Simulation summary

- reaction Rh(hfac)(CO)2* → Rh(CO)2* + hfac* on Rh(211) precovered with 10.1 H per nm², 1.78 nm² cell, hfac: hexafluoroacetylacetonate: harmonic transition-state theory on RPBE//rev-vdW-DF2 (remark: the barrier may be far too high, as the path may not begin at the reactant's lowest pose; DFT didn't follow the whole path; may be too fast, as any rise to the separated fragments isn't counted) log10 of the reaction probability per collision from the gas (300 °C, if the layer doesn't block it) -12.6